DFT results

reaction TiCl4(NH3)(g) + e⁻ → TiCl3(NH3)⁻(g) + Cl(g)
functional: PBE0-D3(BJ)//ωB97X-D3(BJ)
remark: not checked against measurements
thermodynamic threshold energy at 0 K: 1.82 eV

dissociative (e,2e) reaction of gas-phase WF5(NCO) leading to neutral WF4(NCO) and the F⁺ ion
functional: ωB97M-V//ωB97X-D3(BJ)
remark: not checked against measurements
thermodynamic threshold energy at 0 K: 22.11 eV

gas-phase ion-pair formation e⁻ + GaH(OiPr) → Ga(OiPr)⁺ + H⁻ + e⁻
functional: CCSD(T)//ωB97X-D3(BJ)
remark: not checked against measurements
thermodynamic threshold energy at 0 K: 9.26 eV

the gas-phase dissociative ionization e⁻ + CoF(NH2) → CoF⁺ + NH2 + 2 e⁻
functional: B2GP-PLYP-D3(BJ)//ωB97X-D3(BJ)
remark: not checked against measurements
thermodynamic threshold energy at 0 K: 12.15 eV

gas-phase dissociative ionization e⁻ + ZrF2(NMe2) → ZrF(NMe2) + F⁺ + 2 e⁻
functional: PBE0-D3(BJ)//ωB97X-D3(BJ)
remark: not checked against measurements; a ground state's spin is unsure
thermodynamic threshold energy at 0 K: 24.29 eV

gas-phase EI fragmentation MoO2F + e⁻ → [MoO2]⁺ + F + 2e⁻
functional: r²SCAN-D4//ωB97X-D3(BJ)
remark: not checked against measurements
thermodynamic threshold energy at 0 K: 14.59 eV

the gas-phase dissociative electron attachment e⁻ + SnH3(NEt2) → SnH3 + NEt2⁻
functional: r²SCAN-D4//ωB97X-D3(BJ)
remark: not checked against measurements
thermodynamic threshold energy at 0 K: 1.62 eV

gas-phase InF(NH2)⁺ production via e⁻ + InF(NH2)2 → InF(NH2)⁺ + NH2 + 2e⁻
functional: PBE0-D3(BJ)//ωB97X-D3(BJ)
remark: not checked against measurements
thermodynamic threshold energy at 0 K: 10.59 eV